DFT results

[r²SCAN+rVV10 shifted to the HSE06 gap] C6H11NO3S (C2, no. 5): threshold energy for direct absorption of 1 per micrometer = 5.90 eV, calculated absorption edge offset above E_g = 0.28 eV, threshold energy for direct absorption of 10 per micrometer = 7.37 eV, linear absorption coefficient (direct transitions, 589 nm) = 0.00 per μm, η_max of an ideal 0.5 μm thick solar cell (direct transitions only) = 0.0 %
[r²SCAN+rVV10] Tl2SrCl4 (P4122, no. 91): average Bader charge of Tl = 0.75 e, average Bader charge of Sr = 1.62 e, average Bader charge of Cl = -0.78 e
[DFT-r2SCAN] CsRb2ZnH5 (I4/mcm, no. 140): calculated VBM–CBM gap = 3.3 eV
[DFT-r2SCAN] La2ScZn3 (P63/mmc) (remark: elastically unstable): calculated density = 6.25 g/cm³